Calculated properties

formula  space group  system  method  remark  largest spin moment on one atom [μB]
S5 Ta1 V1  Pm, #6  under 0.5 GPa pressure  SCAN  doubtful  1.005